Crystal	Space group	Case	Method	Remark	Result
InSc7	Fm-3m	In_{Sc} (q = 0) defect (next to 2 In and 10 Sc), Sc-rich environment, 32 atoms per supercell	PET-OMat-S (machine-learned potential)	-	defect formation energy -0.07 eV
Ag3SiTe4	Pmn21	(010) surface, 7.6 Å film	HSE03	doubtful: it includes the strain energy of another functional's geometry	surface energy 0.11 J/m2
Pd3Ni3C2	C2	-	DFT-PBEsol	-	energy of formation 0.11 eV/atom
CaNb2Ru3	P4/mmm	-	DFT-r2SCAN	-	lattice constant a 3.185 Å; lattice constant c 10.20 Å; density 8.492 g/cm³; mean distance to the nearest neighbour 2.726 Å; mean distance from Nb to its 8 nearest neighbours 2.704 Å